Calculations on Ca3TlBi2 in Immm, orthorhombic with r²SCAN+rVV10 yield a lowest antisite pair formation energy of 1.06 eV. Calculations on MoNi2Ir in Pnma, orthorhombic with DFT-r2SCAN yield a mean atomic volume of 12.6 Å³ per atom. With r²SCAN+D4, we obtain for Sb4Te3 in R-3m, rhombohedral a bulk modulus of 31 GPa. With r²SCAN+rVV10, we obtain for the (211) surface of RaSr3Ti4O12 in Im-3m (remark: from the mean of two faces 0.5 eV apart; about 1.7 eV less on a face of like energy) an EA (semi-local DFT) of 4.07 eV and an ionization potential (semilocal DFT) of 6.31 eV. Calculations on K2Mn3F8 in C2/m, monoclinic with r²SCAN+U yield a mean atomic volume of 16.6 Å³ per atom. Calculations on Ta13W3 in Amm2, orthorhombic with DFT-r2SCAN yield a mean atomic volume of 17.6 Å³ per atom. Calculations on Ga7AlAs8 in F-43m, cubic with the study of doping limits (r²SCAN, against HSE06's band edges) yield an E_C − E_F at the n-type doping limit of -0.30 eV and a p-type pinning energy relative to the VBM of -0.65 eV. With DFT-r2SCAN, we obtain for the B2 RuGa(211) surface in Pm-3m, cubic an electron work function of 4.62 eV. Calculations on the (11-1) surface of BaP2 in P21/c with DFT-r2SCAN yield an E_surf of 0.60 J/m2. Calculations on the (001) surface of NiZr2N2 in I4/mmm (no spin) with DFT-r2SCAN yield an electron work function of 3.02 eV. Calculations on Ca3AlN3 in P63/m with DFT-r2SCAN yield a ρ of 2.81 g/cm3, a decomposition energy ΔE_d (compound minus competing phases) of 70 meV/atom and a cohesive energy per atom of 4.60 eV per atom. Experiment gives Ca3AlN3 (monoclinic, P21/c) a density of 2.993 g/cm³ (single crystal, calculated from X-ray cell). With DFT-r2SCAN, we obtain for V3Si2O8 in P21/c, monoclinic a ρ of 3.94 g/cm3, a decomposition energy ΔE_d (compound minus competing phases) of 46 meV/atom and a cohesive energy per atom of 6.27 eV per atom. With HSE06 with spin-orbit coupling where it matters, at 300 K, we obtain for silver tetrathioarsenate in Pmn21, orthorhombic a valence-band DOS effective mass m_d* from HSE06 of 3.20 m0. With r²SCAN+U, we obtain for monoclinic double perovskite strontium cobalt tungstate a total magnetic moment per atom of 0.00 μB per atom. With DFT-r2SCAN, we obtain for Ca7NiSc16Se32 in C2/m, monoclinic a total magnetic moment per atom of 0.00 μB per atom. With r²SCANh, we obtain for HgCd2O3 in R-3m a theoretical minimum direct band gap of 1.40 eV, a ρ of 8.75 g/cm3 and a decomposition energy ΔE_d (compound minus competing phases) of 8 meV/atom.